formula; case; method; remark; result
(100) facet of HfF4; ligand transfer F* + SiCl(CH3)3 → Cl* + SiF(CH3)3, which hands Cl to a top Hf atom (originally bonded to 6 F), 1.52 nm² cell; r²SCAN+rVV10; "this method missed its lab check on barriers; a more strongly bound state lies off this path"; effective barrier including desorption, defined as the largest rise from any state to a later state 1.00 eV
amorphous HfO2 with 6.7 F/nm²; ligand transfer F* + BBr3 → Br* + BFBr2, which hands Br to a top Hf atom (originally bonded to 5 F and 1 O), 1.19 nm² cell; r²SCAN+rVV10; "this method missed its lab check on barriers; a more strongly bound state lies off this path; no saddle was found; one patch of a glass that a learned potential made; the surface is metastable, as it has a lower form"; effective barrier including desorption, defined as the largest rise from any state to a later state 0.87 eV
inward diffusion of S at the Si/Ti-terminated Ti5Si3(0001) surface; 2.1 S atoms/nm², from its most stable site up to 2.15 Å deep to that 2.15 to 4.3 Å deep; r²SCAN+rVV10 on rescaled rev-vdW-DF2 geometries; "not checked against measurements; the slab may have a lower magnetic state"; overall activation energy (no ZPE) 3.81 eV
penetration of atomic fluorine into the silicon-terminated (111) surface of NiSi2; the most weakly bound atom of an adsorbed layer of 9.8 F atoms/nm² (5 per cell), with the others left on the surface, from its most stable site on the surface to that up to 2.58 Å deep; rev-vdW-DF2; "not checked against measurements; metastable, as a structure with another adatom moved lies lower; a lower minimum on the outer side makes the barrier from there higher; the saddle leads to a state with another adatom moved"; "overall activation energy (no ZPE) 2.24 eV; ΔE_ZPE (transition state minus initial state) -0.01 eV; pre-exponential factor at 300 °C 1e+12 s⁻¹"
inward diffusion of B at the Al-terminated Al3Ti(110) surface; 1.4 B atoms/nm², from its most stable site up to 2.15 Å deep to that 2.15 to 5 Å deep; BEEF-vdW on rescaled rev-vdW-DF2 geometries; not checked against measurements; overall activation energy (no ZPE) 1.40 eV
fluorine-terminated m-ZrO2(-111) with a F surface density of 18.0 nm⁻²; "ligand transfer F* + TiCl4 → Cl* + TiFCl3, which hands Cl to a top Zr atom (originally bonded to 5 F and 3 O; already with 2 Cl in place of as many F), 1.33 nm² cell"; HSE06-D3(BJ)//r²SCAN+rVV10; "r2SCAN+rVV10 missed its lab check on barriers; a lower path may exist; other bonds change too; the ligand ends on another atom; the products lie above the transition state; the saddle covers only part of the step; the starting surface has a lower form; the surface is metastable, as it has a lower form"; effective barrier including desorption, defined as the largest rise from any state to a later state 1.47 eV
(110) facet of ZnF2; ligand transfer F* + Hacac → acac* + HF, which hands acac to a top Zn atom (originally bonded to 5 F), 1.65 nm² cell; rev-vdW-DF2//r²SCAN+rVV10; "r2SCAN+rVV10 missed its lab check on barriers; a lower path may exist; the product has a lower form"; effective barrier including desorption, defined as the largest rise from any state to a later state 1.64 eV
outward diffusion of O at the Mo/Si-terminated tetragonal MoSi2(110) surface; 1.9 O atoms/nm², from its most stable site 2.15 to 4.3 Å deep to that up to 2.15 Å deep; RPBE on rescaled rev-vdW-DF2 geometries; not checked against measurements; overall activation energy (no ZPE) 0.79 eV
Si(100)-(2×1) passivated with one Cl per dimer atom (two per dimer); "etch step (*Si)SiCl3 + F(g) → *Si• + SiCl3F(g) (F• breaking the last Si-Si back bond; once the site has reacted with 2 Cl2), 1.18 nm² cell"; rev-vdW-DF2//r²SCAN+rVV10; "r2SCAN+rVV10 missed its lab check on barriers; includes the strain of a crowded layer; no saddle was found; semilocal DFT tends to lower or remove radicals' barriers"; effective barrier including desorption, defined as the largest rise from any state to a later state 0.29 eV
inward diffusion of N at the Si-terminated tetragonal WSi2(112) surface; the most weakly bound atom of an adsorbed layer of 4.8 N atoms/nm² (4 per cell), with the others left on the surface, from its most stable site on the surface to that up to 2.15 Å deep; RPBE on rescaled rev-vdW-DF2 geometries; "not checked against measurements; the saddle leads to a state with a displaced host atom"; overall activation energy (no ZPE) 1.91 eV
uncovered GaSb (110) crystal face; "etch step *SbH2 + *SbH → *Sb + SbH3(g) (SbH3 forming from SbH2 and a neighbouring SbH; once the site has reacted with 3 HBr), 1.58 nm² cell"; RPBE//r²SCAN+rVV10; "not checked against measurements; a better way to the gas may need less; a higher saddle may lie on the way; includes a rearrangement after desorption; other bonds change too; the initial surface may have a lower form; the path doesn't form the gaseous product"; overall reaction barrier, taken as the greatest climb from any state to a later one on the energy profile including desorption 1.28 eV
bulkward diffusion of N at Co(0001) (ferromagnetic); the most weakly bound atom of an adsorbed layer of 4.2 N atoms/nm² (2 per cell), with the others left on the surface, from its most stable site on the surface to that up to 2.15 Å deep; rev-vdW-DF2; "not checked against measurements; a lower route may have been missed"; "overall activation energy (no ZPE) 1.46 eV; ΔE_ZPE (transition state minus initial state) 0 eV; pre-exponential factor at 300 °C 5.9e+12 s⁻¹"
inward diffusion of C at the Si/Ti-terminated C54-TiSi2(131) surface; axes a < b < c, 1.4 C atoms/nm², from its most stable site up to 2.15 Å deep to that 2.15 to 4.3 Å deep; BEEF-vdW on rescaled rev-vdW-DF2 geometries; "not checked against measurements; a host atom moved far off its site"; overall activation energy (no ZPE) 1.42 eV
inward diffusion of F at the Rh(110) surface; 1.6 F atoms/nm², from its most stable site on the surface to that up to 2.15 Å deep; r²SCAN+rVV10 on rescaled rev-vdW-DF2 geometries; "not checked against measurements; the saddle leads to a state with a displaced host atom"; overall activation energy (no ZPE) 4.69 eV
β-Si3N4(0001) with 6.0 NH2 and 6.0 NH per nm²; etch step (*N)2(*NH)Si(CH3) + HF(g) + H2O(g) → (*N)2SiF(CH3)···*NH2 + H2O(g) (HF adding across the Si-N back bond (to *NH), with H2O as the proton's relay), 1.50 nm² cell; HSE06-D3(BJ)//r²SCAN+rVV10 with a CCSD(T) cluster correction; "r2SCAN+rVV10 missed its lab check on barriers; a better way to the gas may need less; a proton is already shared or passed in the adsorbed state"; overall reaction barrier, taken as the greatest climb from any state to a later one on the energy profile including desorption 1.87 eV
α-cristobalite SiO2(101) with 4.9 single silanols per nm²; "etch step (*O)2(*S)SiF + HF(g) + NH3(g) → (*O)(*S)SiF2 + *OH + NH3(g) (HF breaking the Si-O back bond, with NH3 as the proton's relay; S in place of one of the site's O neighbours), 1.63 nm² cell"; ωB97M-V//r²SCAN+rVV10; "r2SCAN+rVV10 missed its lab check on barriers; a better way to the gas may need less; a higher saddle may lie on the way; the saddle covers only a later part of the step"; effective barrier including desorption, defined as the largest rise from any state to a later state 1.57 eV
inward diffusion of P at the Si-terminated IrSi(011) surface; axes b < a < c, 1.3 P atoms/nm², from its most stable site on the surface to that up to 2.15 Å deep; RPBE on rescaled rev-vdW-DF2 geometries; "not checked against measurements; a lower route may have been missed; the saddle leads to a state with a displaced host atom"; overall activation energy (no ZPE) 2.26 eV
near-surface C out-diffusion in Ti(0001); 1.9 C atoms/nm², from its most stable site 2.15 to 4.3 Å deep to that up to 2.15 Å deep; RPBE on rescaled rev-vdW-DF2 geometries; "the same calculation in rev-vdW-DF2 missed its lab check; magnetic, but relaxed without spin; a whole plane shifted sideways, so it may depend on the slab's size"; overall activation energy (no ZPE) 1.83 eV
InF3(01-12); ligand transfer F* + HCOOH → HCOO* + HF, which hands HCOO to a top In atom (originally bonded to 6 F), 1.17 nm² cell; HSE06-D3(BJ)//r²SCAN+rVV10; "r2SCAN+rVV10 missed its lab check on barriers; a lower path may exist; the barrier may be largely the molecule's release from another site; the product has a lower form"; effective barrier including desorption, defined as the largest rise from any state to a later state 1.20 eV
H out-diffusion at the Si-terminated MnP-type RhSi(011) surface; axes b < a < c, the most weakly bound atom of an adsorbed layer of 10.1 H atoms/nm² (8 per cell), with the others left on the surface, from its most stable site 2.15 to 4.3 Å deep to that up to 2.15 Å deep; r²SCAN+rVV10 on rescaled rev-vdW-DF2 geometries; not checked against measurements; overall activation energy (no ZPE) 0.37 eV
near-surface B out-diffusion in Mo(100); 1.3 B atoms/nm², from its most stable site up to 2.15 Å deep to that on the surface; rev-vdW-DF2; "not checked against measurements; a host atom moved far off its site; metastable, as a structure with a displaced host atom lies lower; the saddle leads to a state with a displaced host atom"; "overall activation energy (no ZPE) 0.56 eV; ΔE_ZPE (transition state minus initial state) -0.03 eV; pre-exponential factor at 300 °C 9.1e+12 s⁻¹"
hexagonal La2O3(0001) hydroxylated to 10.0 OH/nm²; "reaction O-H* + O-Ta(NtBu)(NEt2)2* → (O)2Ta(NtBu)(NEt2)* + HNEt2 (later ligand exchange; following O-H* + Ta(NtBu)(NEt2)3 → O-Ta(NtBu)(NEt2)2* + HNEt2; the grafted Ta is bonded to one O and one OH of the surface), 1.20 nm² cell"; r²SCAN+rVV10; "this method missed its lab check on barriers; may be largely strain; other bonds change too; the path ends above the lowest product, and the step's own rise may be far lower"; energetic span of the reaction path, desorption included (largest rise from any state to a later one) 1.19 eV
bare α-Al2O3(1-102); "etch step *Al + *OH + HCl(g) → *Al-Cl + H2O(g) (HCl turning OH into H2O; once the site has reacted with 1 HCl), 1.22 nm² cell"; HSE06-D3(BJ)//r²SCAN+rVV10; "not checked against measurements; a higher saddle may lie on the way; includes a rearrangement after desorption; the saddle covers only a later part of the step"; overall reaction barrier, taken as the greatest climb from any state to a later one on the energy profile including desorption 1.42 eV
(110) facet of MgF2; ligand transfer F* + B(CH3)3 → CH3* + BF(CH3)2, which hands CH3 to a top Mg atom (originally bonded to 5 F), 1.58 nm² cell; RPBE//r²SCAN+rVV10; "r2SCAN+rVV10 missed its lab check on barriers; a lower path may exist; the product has a lower form"; effective barrier including desorption, defined as the largest rise from any state to a later state 2.41 eV